Crystal & Symmetry & Case & lab value & Method & Remark & Result \\
\hline
AgMg2AlTe4 & I-42m & - & - & the study of doping limits (r2SCAN+rVV10, against HSE06's band edges) & - & n-type pinning energy below the CBM 1.08 eV; p-type pinning energy relative to the VBM 0.62 eV \\
Y2Mg3N4 & P63/mmc & - & - & DFT (r2SCAN) & - & D_calc 4.20 g/cm^3; energy relative to competing phases 39 meV per atom; cohesive energy of the solid 4.96 eV atom⁻¹ \\
tetragonal Bi2MgO4 & P4_2/mbc, #135 & - & - & hybrid DFT (HSE06) & - & formation enthalpy -1.6 eV atom⁻¹ \\
cubic Eu3Al2Si3O12 & Ia-3d, #230 & - & - & hybrid DFT (HSE06) & - & computed Eg (direct) 1.32 eV \\
tetragonal YAlSb & P4/nmm, #129 & - & - & DFT (r2SCAN) & - & G 25 GPa; E-modulus 65 GPa \\
triclinic Mg11GaSe8S4(010) slab & P1, #1 & - & - & DFT (r2SCAN) & - & surface formation energy 0.5 J/m2 \\
rhombohedral UScC2 & R-3m, #166 & - & - & DFT (r2SCAN) & - & computed Eg 0.0 eV \\
Sc2ZrNi2 & C2/m & (001) surface & - & DFT (r2SCAN) & - & surface formation energy 1.0 J/m2 \\
BaSi & Cmcm & - & density 4.433 g/cm³ (X-ray) & DFT (r2SCAN) & - & D_calc 4.35 g/cm^3; energy relative to competing phases -30 meV per atom; cohesive energy of the solid 3.88 eV atom⁻¹; DOS at the Fermi level 0.24 per eV per atom \\
Ba7PoS6 & R-3 & - & - & r2SCAN+rVV10 & - & net magnetic moment μ 0.0 μ_B/atom \\
B2 ScRh & Pm-3m & - & - & DFT (r2SCAN) & - & D_calc 7.42 g/cm^3; energy relative to competing phases -132 meV per atom; cohesive energy of the solid 5.80 eV atom⁻¹; DOS at the Fermi level 0.27 per eV per atom \\
rhombohedral Zr2B3H & R-3m, #166 & - & - & DFT (r2SCAN) & - & formation enthalpy -0.9 eV atom⁻¹ \\
Cu11As & P4/mmm & - & - & DFT (r2SCAN) & - & volume per atom 12 A^3/atom \\
orthorhombic HfMnSi(101) slab & Pnma, #62 & - & - & DFT (r2SCAN) & - & surface formation energy 2.4 J/m2 \\
Ba2NiIrO6 & P3m1 & - & - & r2SCAN+U & - & formation enthalpy -2.0 eV atom⁻¹ \\
rhombohedral Hf2Zr5B4N4(10-17) slab & R-3m, #166 & - & - & DFT (r2SCAN) & - & surface formation energy 2.1 J/m2 \\
cubic Ag4(SO4)Te(110) slab & P2_13, #198 & - & - & DFT (r2SCAN) & - & surface formation energy 0.5 J/m2 \\
triclinic UVO3(AsO4)(SeO4) & P-1, #2 & (001) slab & - & r2SCAN+D4 & - & E_vac − E_VBM 8.9 eV \\
V3O4 & P1 & - & - & r2SCAN+U & - & formation enthalpy -2.3 eV atom⁻¹ \\
tetragonal MnNi12Ga2Sb(211) slab & I4/mmm, #139 & - & - & DFT (r2SCAN) & - & surface formation energy 2.0 J/m2 \\
LuTaO4 & I41/a & - & - & r2SCAN+U & - & net magnetic moment μ 0.0 μ_B/atom \\
monoclinic Cd6Si2As5I5(001) slab & C2, #5 & - & - & r2SCAN+rVV10 & - & E_vac − E_VBM 6.3 eV \\
tetragonal LaBeB5 & P4mm, #99 & - & - & r2SCAN+rVV10 & - & incompressibility 149 GPa \\
trigonal Ni12Cu2Al13Ge2 & P-3m1, #164 & - & - & DFT (r2SCAN) & - & volume per atom 12 A^3/atom \\
Pt2AuAl & P4/mbm & - & - & DFT (r2SCAN) & - & G 82 GPa; E-modulus 216 GPa \\
Li3Au5 & Cmmm & slab: large & - & DFT (r2SCAN) & +1.17 eV on another face & r²SCAN adsorption energy difference ΔE_H* − ΔE_S* 0.95 eV \\
hexagonal BaPd(20-21) slab & P6_3/mmc, #194 & - & - & DFT (r2SCAN) & - & surface formation energy 0.7 J/m2 \\
monoclinic Cu2TeSe2(001) slab & C2, #5 & - & - & r2SCAN+rVV10 & - & surface formation energy 0.4 J/m2 \\
Ti2TcNi2Ga & P-3m1 & - & - & DFT (r2SCAN) & - & net magnetic moment μ 0.0 μ_B/atom \\
YZn3P3 & P63/mmc & - & - & hybrid DFT (HSE06) & - & computed Eg 0.8 eV \\
tetragonal BaLa2NiO5 & I4/mcm, #140 & - & - & DFT (r2SCAN) & - & net magnetic moment μ 0.0 μ_B/atom \\
rhombohedral LiY2CuSe4(11-20) slab & R3m, #160 & - & - & DFT (r2SCAN) & - & surface formation energy 0.7 J/m2 \\